DFT results

We ran GGA-PBEsol on FeCoAl2 (P4/mmm) (P4/mmm order with 67% unlike pairs) and found that its energy relative to the P4/mmm ordering with 33% unlike pairs is -3.405 meV/atom.
We ran r2SCAN+rVV10 on AlSr2NbO6 (I4/mmm) (P4/mmm order with 100% unlike pairs) (remark: doubtful: it includes the strain energy of another functional's geometry) and found that its energy relative to the P4/mmm ordering with 33% unlike pairs is -63.96 meV/atom.